Calculated properties

When the (110) surface plane of CoCu4Ni5 (space group #123) (7.0 Å film) is calculated with r2SCAN meta-GGA, the total magnetic moment per atom is 0.48 Bohr magnetons per atom.
When CoCu8NiPt4 (space group #10) is calculated with r2SCAN meta-GGA, the mean bond length at the Ni site for 12-fold coordination is 2.578 Å and the mean bond length at the Co site for 12-fold coordination is 2.581 Å.
When the (101) surface of ThCr2Si2-type BaRu2As2 (space group I4/mmm) (3.9 Å film) is calculated with r2SCAN meta-GGA, the IP is 4.31 eV.
When the (110) surface plane of Co2SiZn (space group #123) (3.8 Å film) is calculated with r2SCAN meta-GGA, the surface formation energy is 2.22 J m-2.
We ran GGA-PBEsol on La2Ru2Al (space group Immm) and found that its DOS within ~0.2 eV of E_F is 0.653 states/eV per atom.
We ran r²SCAN+SOC on Sb substituting for Ge (4-fold site) in Ba2AuIn4Ge3 (space group C222) (1 in 9) and found that its DOS within ~0.4 eV of E_F is 0.362 states/eV per atom.
We ran r²SCAN+SOC on the (10-10) surface of Ti3Mo3Al2 (space group R32) (8.1 Å film) (remark: doubtful: it includes the strain energy of another functional's geometry) and found that its surface formation energy is 2.32 J m-2.
We ran r2SCAN meta-GGA on CaZn (space group #194) and found that its DOS within ~0.4 eV of E_F is 0.679 states/eV per atom.
We ran OFR2 on the (110) surface of CaY2Cu (space group P4/mmm) (12.4 Å film) (remark: doubtful: it includes the strain energy of another functional's geometry) and found that its surface formation energy is 0.82 J m-2.
When Ti incorporated on the Ga sublattice (Ti_Ga) in gallium(II) sulfide (GaS) (space group #166) (12.5% Ti) is calculated with r²SCAN+D3(BJ), the total spin magnetic moment of the cell is 1 μ_B and the largest single-site spin moment (m_max) is 0.733 μ_B.
We ran GGA-PBEsol on the (100) surface plane of CaIrTa (space group #129) (6.7 Å film) and found that its electron work function is 3.76 eV.
We ran HSE06 hybrid DFT on Zr3TaWC5 (space group Cm) and found that its DOS within ~0.4 eV of E_F is 0.206 states/eV per atom.